DFT results

| crystal | space group | system | method | remark | result |
|---|---|---|---|---|---|
| Sc6Sn2O | P-3m1, #164 | Sc_Sn[0] defect, supercell of 27 atoms | PBEsol | - | density of states within about 0.4 eV of the Fermi level 1.071 states/eV per atom |
| orthorhombic CuGeO3 | Pmma | Se substituting for Ge, 25% Se | rVV10 | not the ground state | net spin moment of the cell 4 μB; largest spin moment on one atom 0.646 μB |
| ordered Si0.5Ge0.25Sn0.25 | P3m1, #156 | Va_Ge[0] defect (next to 1 Si and 3 Sn), relative to the pure elements, supercell of 36 atoms | LDA | doubtful: it includes the strain energy of another functional's geometry | formation energy 1.37 eV |
| Rb2AgCoCl6 | Fm-3m | O substituting for Cl, 1 in 24 | r²SCAN | doubtful: the run may have ended in a false, metastable or unconverged electronic or spin state | net spin moment of the cell 9 μB; largest spin moment on one atom 2.296 μB |
| Ga2Al3P5 | Cm | - | r²SCAN | - | onset of strong absorption (10 per μm) 3.462 eV; reflectance at 589 nm 26.88 %; refractive index at 589 nm 3.153; extinction coefficient at 589 nm 0.000; refractive index at 193 nm 1.603; extinction coefficient at 193 nm 3.047 |
| (100)-oriented La2Sc2Bi2P surface | I4/mmm, #139 | 12.1 Å slab | optPBE-vdW | doubtful: it includes the strain energy of another functional's geometry | surface energy 0.82 J/m2 |
| Hf4ZnGaN2 | P-6m2, #187 | Hg_Zn defect, 1 in every 4 substituted | BEEF-vdW | - | density of states within about 0.4 eV of the Fermi level 0.329 states/eV per atom |
| vanadium oxydifluoride | Pnn2, #34 | S_O defect, 1 in every 8 substituted | PBEsol | - | net spin moment of the cell 8 μB |
| (001)-oriented Ag2Al surface | C2/c, #15 | 9.2 Å slab | r²SCAN | - | work function 4.59 eV |
| La4SnSb2 | I-42d | neutral Sn-on-Sb antisite, 28-atom cell, from the pure elements | optB88-vdW | doubtful: it includes the strain energy of another functional's geometry | formation energy 0.90 eV |
| ordered ScPtGa1.5Al0.5 | Cm, #8 | - | SevenNet-0 (machine-learned potential) | - | bulk modulus 109 GPa |
| GaAl5As3Sb3 | Cm | - | r²SCAN | - | lattice constant a 21.79 Å; lattice constant b 4.191 Å; lattice constant c 7.254 Å |
| (10-10)-oriented Al3As2Sb surface | P63mc, #186 | 10.7 Å slab | HSE06 | - | ionization energy 5.16 eV |
| (101)-oriented Ta2Rh surface | I4/mcm, #140 | 11.9 Å slab | r²SCAN | - | mean distance to the nearest neighbour 2.604 Å; distance between the film's outermost nuclei 10.26 Å; shortest distance between two atoms 2.512 Å |
| Y6PbGe3Si4 | P1, #1 | - | r²SCAN | - | formation energy -0.76 eV/atom |
| (10-10)-oriented hcp barium surface | P63/mmc, #194 | 15.0 Å slab | PBEsol | - | mean distance to the nearest neighbour 4.272 Å; distance between the film's outermost nuclei 12.31 Å; shortest distance between two atoms 4.253 Å |